DFT results

Q: What does r²SCAN give for MgBeAl3B7 (P-6m2)?
A: The mass density is 2.95 g/cm^3, the formation energy with respect to competing phases is 117 meV per atom, the cohesive energy Ec is 4.98 eV/atom and the Fermi-level density of states is 0.15 per eV per atom.

Task: estimate the r²SCAN result for tetragonal Ta8WRe3Au12 (P4mm).
Answer: mass density 18.28 g/cm^3, formation energy with respect to competing phases 42 meV per atom, cohesive energy Ec 5.79 eV/atom and Fermi-level density of states 0.32 per eV per atom

Task: estimate the r²SCAN result for TiVC2 (P-3m1).
Answer: mass density 5.37 g/cm^3, formation energy with respect to competing phases 39 meV per atom, cohesive energy Ec 6.90 eV/atom and Fermi-level density of states 0.36 per eV per atom

Q: What does optB86b-vdW give for triclinic RbRuOF5 (P1)?
A: The mass density is 3.98 g/cm^3 and the formation energy with respect to competing phases is 60 meV per atom.

Q: What does r²SCAN give for trigonal B2P2O7F2 (P-3)?
A: The mass density is 2.77 g/cm^3, the formation energy with respect to competing phases is 68 meV per atom and the cohesive energy Ec is 5.63 eV/atom.

Q: What does r²SCAN give for Sc5GeSe5 (C2/m)?
A: The mass density is 4.73 g/cm^3, the formation energy with respect to competing phases is -18 meV per atom, the cohesive energy Ec is 5.12 eV/atom and the Fermi-level density of states is 0.23 per eV per atom.

Task: estimate the r²SCAN result for Fe2CrW2N5 (R3m).
Answer: mass density 10.32 g/cm^3, formation energy with respect to competing phases 22 meV per atom and cohesive energy Ec 5.74 eV/atom

Task: estimate the r2SCAN+U result for triclinic CuPtF6 (P-1).
Answer: mass density 6.40 g/cm^3 and formation energy with respect to competing phases -64 meV per atom

Q: What does r²SCAN give for rhombohedral Ta3C2N (R-3m)?
A: The mass density is 14.72 g/cm^3, the formation energy with respect to competing phases is 42 meV per atom, the cohesive energy Ec is 8.18 eV/atom and the Fermi-level density of states is 0.27 per eV per atom.

Q: What does vdW-DF3-opt2 give for monoclinic As2TeO8 (C2/m)?
A: The mass density is 5.08 g/cm^3 and the formation energy with respect to competing phases is 188 meV per atom.

Q: What does r²SCAN give for tetragonal Sr3Ni2O6 (I4/mmm)?
A: The mass density is 5.51 g/cm^3, the formation energy with respect to competing phases is 38 meV per atom, the cohesive energy Ec is 5.05 eV/atom and the Fermi-level density of states is 0.22 per eV per atom.

Q: What does r²SCAN give for YNiH3 (Cmcm)?
A: The mass density is 5.38 g/cm^3, the formation energy with respect to competing phases is 5 meV per atom, the cohesive energy Ec is 3.72 eV/atom and the Fermi-level density of states is 0.18 per eV per atom.

Task: estimate the r²SCAN result for Mg2AuIn (P4/mmm).
Answer: mass density 7.42 g/cm^3, formation energy with respect to competing phases 23 meV per atom, cohesive energy Ec 2.69 eV/atom and Fermi-level density of states 0.33 per eV per atom

Q: What does r²SCAN give for tetragonal zinc phosphide?
A: The mass density is 4.69 g/cm^3 and the formation energy with respect to competing phases is -73 meV per atom.
Measurements on it find a density of 4.55 g/cm³ (288 to 298 K).

Task: estimate the r²SCAN result for rhombohedral copper antimony ditelluride (CuSbTe2) (R-3m).
Answer: mass density 6.34 g/cm^3 and cohesive energy Ec 2.82 eV/atom

Task: estimate the PBEsol result for orthorhombic YTh3N5 (Cmcm).
Answer: mass density 9.74 g/cm^3 and formation energy with respect to competing phases 82 meV per atom

Q: What does r²SCAN give for orthorhombic osmium disulfide (OsS2) (Pnnm)?
A: The mass density is 9.06 g/cm^3, the formation energy with respect to competing phases is 27 meV per atom and the cohesive energy Ec is 5.15 eV/atom.
Measurements on OsS2 (Pa-3) find a cohesive energy of 5.19 eV per atom. Measurements on OsS2 (cubic, Pa-3) find a density of 9.47 g/cm³.

Task: estimate the r²SCAN result for BaHfN2 (P4/nmm).
Answer: mass density 7.97 g/cm^3, formation energy with respect to competing phases -115 meV per atom and cohesive energy Ec 6.07 eV/atom

Task: estimate the r2SCAN+rVV10 result for trigonal Li2CeP2 (P-3m1).
Answer: mass density 3.64 g/cm^3, formation energy with respect to competing phases 14 meV per atom and cohesive energy Ec 4.06 eV/atom
When Li2CeP2 (P-3m1) is measured, the density is 3.45 g/cm³ (hexagonal, X-ray density, X-ray diffraction).

Q: What does r²SCAN give for cubic CdHfF6 (Fm-3m)?
A: The mass density is 4.48 g/cm^3, the formation energy with respect to competing phases is 26 meV per atom and the cohesive energy Ec is 5.05 eV/atom.

Q: What does r²SCAN give for monoclinic Li2AuTaTe4 (C2/m)?
A: The mass density is 7.49 g/cm^3, the formation energy with respect to competing phases is 207 meV per atom, the cohesive energy Ec is 3.39 eV/atom and the Fermi-level density of states is 0.33 per eV per atom.

Q: What does r²SCAN give for Li5MgN4 (P4/m)?
A: The mass density is 2.20 g/cm^3, the formation energy with respect to competing phases is 250 meV per atom, the cohesive energy Ec is 3.14 eV/atom and the Fermi-level density of states is 0.21 per eV per atom.

Q: What does r2SCAN+rVV10 give for trigonal NaLuMg2Cd4Te8 (P-3m1)?
A: The mass density is 5.36 g/cm^3, the formation energy with respect to competing phases is 25 meV per atom and the cohesive energy Ec is 3.03 eV/atom.

Q: What does r²SCAN give for AlGe2Si2As (Imm2)?
A: The mass density is 3.84 g/cm^3, the formation energy with respect to competing phases is 42 meV per atom and the cohesive energy Ec is 4.09 eV/atom.